Q: What does GGA-PBE give for Nb4FeSi (P4/mcc)?
A: The largest spin moment on one atom is 0.000 μB.

Task: estimate the SevenNet-0 (machine-learned potential) result for Pb2ZrHfO6 (Pmm2).
Answer: lowest optical phonon at the zone centre (negative if imaginary) -60.41 cm⁻¹

Q: What does DFT-LDA give for rutile SnO₂ (+3% biaxial strain in the (001) plane) (remark: doubtful)?
A: The energy relative to the unstrained cell is 18.94 meV/atom.

Task: estimate the PET-OMAD-S+D3(BJ) (machine-learned potential) result for MoSTe (P-3m1) (+1.5% biaxial strain in the (0001) plane).
Answer: volume 20 Å³/atom

Q: What does GGA-PBEsol give for Cu1 Sb2 Si1 (P4/mmm) (remark: without LO-TO splitting)?
A: The highest zone-center phonon frequency is 151 cm-1.

Q: What does MACE-MPA-0 (machine-learned potential) give for C1 N2 Zr3 (I4/mmm) (remark: without LO-TO splitting)?
A: The highest zone-center phonon frequency is 518 cm-1.

Task: estimate the PET-MAD-S 1.6 (machine-learned potential) result for Au1 Cu1 Sn2 (R-3) (remark: without LO-TO splitting).
Answer: highest zone-center phonon frequency 209 cm-1

Task: estimate the r2SCAN meta-GGA result for C3 Ta2 Zr1 (Immm).
Answer: density 11.57 g/cm³, mean distance to the nearest neighbour 2.247 Å, lattice constant a 3.206 Å, lattice constant b 4.545 Å, lattice constant c 9.634 Å and mean distance from the Zr site to its 6 nearest neighbours 2.298 Å